Simulation summary

Calculations on Eu2Pt2In (C2/c) with r2SCAN meta-GGA yield a bulk modulus K of 77 GPa.

With r2SCAN meta-GGA, we obtain for La2ScSbO7 (Imma) a bulk modulus K of 167 GPa.

With r2SCAN+rVV10, we obtain for C6H9KO8 (P21) a bulk modulus K of 32 GPa.

With r2SCAN meta-GGA, we obtain for Ti3Rh2Zn3 (P-62m) a bulk modulus K of 141 GPa.

With r2SCAN+rVV10, we obtain for Ba3AgIn (Cmcm) a bulk modulus K of 17 GPa.

With r2SCAN+U, we obtain for Mg2TaWO6 (R3) a bulk modulus K of 186 GPa.

Calculations on Sc6CrSb2 (P-62m) with r2SCAN meta-GGA yield a bulk modulus K of 69 GPa.

With r2SCAN+U, we obtain for Ca2NiTaO6 (P21/m) a bulk modulus K of 161 GPa.

Calculations on C20H22O6 (C2) with r2SCAN+rVV10 yield a bulk modulus K of 15 GPa.

With r2SCAN meta-GGA, we obtain for Y2PtAu3Ga4 (P-4m2) a bulk modulus K of 114 GPa.

Calculations on Hf3Pd2Al4 (C2/m) with r2SCAN meta-GGA yield a bulk modulus K of 139 GPa.

With r2SCAN meta-GGA, we obtain for K2CeSi6O15 (C2/c) a bulk modulus K of 46 GPa.

Calculations on Cs2Na2IrO4 (C2/m) with r2SCAN meta-GGA yield a bulk modulus K of 48 GPa.

Calculations on NH4Ti(C2O4)2·2H2O (P6422) with r2SCAN+U+rVV10 yield a bulk modulus K of 49 GPa.

With r2SCAN meta-GGA, we obtain for Sc2Pd3Si (P63/mmc) a bulk modulus K of 148 GPa.

With r2SCAN+rVV10, we obtain for KLiCeS3 (P21/m) a bulk modulus K of 30 GPa.